DFT results

| Crystal | Symmetry | Case | Method | Shortest As–W separation, defect charge 0 [angstrom] | As dopant offset from the lattice site at q = 0 [angstrom] | Shortest As–W separation, defect charge -1 [angstrom] | As dopant offset from the lattice site at q = -1 [angstrom] |
|---|---|---|---|---|---|---|---|
| 2H-S$_2$W | P6$_3$/mmc, No. 194 | As replacing S (As$_{S}$) | DD-RSH-CAM | 2.52 | 0.20 | 2.54 | 0.21 |